First-principles data

Q: What does scalar-relativistic PBE0 give for a free pair of neutral gallium and platinum atoms (lowest potential curve found, separated-atom asymptote set to zero) (remark: not checked against measurements)?
A: The energy relative to the separated atoms at R = 0.35 Å is 8363.6 eV, the energy relative to the separated atoms at R = 0.4 Å is 5705.1 eV, the energy relative to the separated atoms at R = 0.45 Å is 4022.9 eV, the energy relative to the separated atoms at R = 0.5 Å is 2888.6 eV, the energy relative to the separated atoms at R = 0.6 Å is 1512.1 eV and the energy relative to the separated atoms at R = 0.7 Å is 832.9 eV.

Q: What does scalar-relativistic PBE0 give for a free pair of neutral manganese and tellurium atoms (lowest potential curve found, separated-atom asymptote set to zero) (remark: not checked against measurements)?
A: The energy relative to the separated atoms at R = 2.2 Å is -1.960 eV.

Task: estimate the scalar-relativistic Hartree-Fock result for a free pair of neutral potassium and gallium atoms (lowest potential curve found, separated-atom asymptote set to zero) (remark: not checked against measurements).
Answer: energy relative to the separated atoms at R = 1.8 Å 6.622 eV, energy relative to the separated atoms at R = 2 Å 3.737 eV, energy relative to the separated atoms at R = 2.2 Å 2.088 eV, energy relative to the separated atoms at R = 2.4 Å 1.140 eV, energy relative to the separated atoms at R = 2.6 Å 0.622 eV and energy relative to the separated atoms at R = 2.8 Å 0.306 eV

Task: estimate the scalar-relativistic LDA result for a free pair of neutral hydrogen and rhodium atoms (lowest potential curve found, separated-atom asymptote set to zero) (remark: not checked against measurements).
Answer: energy relative to the separated atoms at R = 0.6 Å 56.07 eV, energy relative to the separated atoms at R = 0.7 Å 30.10 eV, energy relative to the separated atoms at R = 0.8 Å 15.74 eV, energy relative to the separated atoms at R = 0.9 Å 7.452 eV, energy relative to the separated atoms at R = 1 Å 2.528 eV and energy relative to the separated atoms at R = 1.1 Å -0.417 eV

Q: What does scalar-relativistic Hartree-Fock give for a free pair of neutral hydrogen and indium atoms (lowest potential curve found, separated-atom asymptote set to zero) (remark: not checked against measurements)?
A: The energy relative to the separated atoms at R = 1.2 Å is 2.813 eV, the energy relative to the separated atoms at R = 1.3 Å is 0.956 eV and the energy relative to the separated atoms at R = 1.4 Å is -0.258 eV.

Task: estimate the scalar-relativistic Hartree-Fock result for a free pair of neutral indium and antimony atoms (lowest potential curve found, separated-atom asymptote set to zero) (remark: not checked against measurements).
Answer: energy relative to the separated atoms at R = 1.4 Å 52.05 eV, energy relative to the separated atoms at R = 1.5 Å 34.88 eV, energy relative to the separated atoms at R = 1.6 Å 23.63 eV, energy relative to the separated atoms at R = 1.8 Å 11.08 eV, energy relative to the separated atoms at R = 2 Å 5.078 eV and energy relative to the separated atoms at R = 2.2 Å 1.944 eV

Task: estimate the scalar-relativistic r2SCAN result for a free pair of neutral titanium and indium atoms (lowest potential curve found, separated-atom asymptote set to zero) (remark: not checked against measurements).
Answer: energy relative to the separated atoms at R = 0.6 Å 1026.6 eV, energy relative to the separated atoms at R = 0.7 Å 586.2 eV, energy relative to the separated atoms at R = 0.8 Å 354.5 eV and energy relative to the separated atoms at R = 0.9 Å 225.8 eV

Task: estimate the scalar-relativistic MP2 result for an isolated pair of neutral N and Mg atoms (lowest electronic state found, relative to the separate atoms) (remark: not checked against measurements).
Answer: energy relative to the separated atoms at R = 1.4 Å 4.244 eV, energy relative to the separated atoms at R = 1.5 Å 2.275 eV, energy relative to the separated atoms at R = 1.6 Å 1.093 eV, energy relative to the separated atoms at R = 1.8 Å -0.127 eV and energy relative to the separated atoms at R = 2 Å -0.500 eV

Q: What does scalar-relativistic CCSD(T) give for an isolated pair of neutral Rh and Pb atoms (lowest electronic state found, relative to the separate atoms) (remark: not checked against measurements)?
A: The energy relative to the separated atoms at R = 0.8 Å is 791.5 eV, the energy relative to the separated atoms at R = 0.9 Å is 486.1 eV and the energy relative to the separated atoms at R = 1 Å is 308.8 eV.

Task: estimate the scalar-relativistic Hartree-Fock result for a free pair of neutral copper and lead atoms (lowest potential curve found, separated-atom asymptote set to zero) (remark: not checked against measurements; lacks spin-orbit coupling, which matters here).
Answer: energy relative to the separated atoms at R = 1.6 Å 13.63 eV, energy relative to the separated atoms at R = 1.8 Å 5.517 eV, energy relative to the separated atoms at R = 2 Å 2.045 eV and energy relative to the separated atoms at R = 2.2 Å 0.572 eV

Task: estimate the scalar-relativistic MP2 result for a free pair of neutral calcium and nickel atoms (lowest potential curve found, separated-atom asymptote set to zero) (remark: not checked against measurements).
Answer: energy relative to the separated atoms at R = 0.5 Å 1049.5 eV, energy relative to the separated atoms at R = 0.6 Å 545.6 eV, energy relative to the separated atoms at R = 0.7 Å 294.5 eV, energy relative to the separated atoms at R = 0.8 Å 168.3 eV, energy relative to the separated atoms at R = 0.9 Å 100.4 eV and energy relative to the separated atoms at R = 1 Å 60.59 eV

Q: What does scalar-relativistic CCSD(T) give for a free pair of neutral sulfur and germanium atoms (lowest potential curve found, separated-atom asymptote set to zero) (remark: not checked against measurements)?
A: The energy relative to the separated atoms at R = 1.8 Å is -4.664 eV.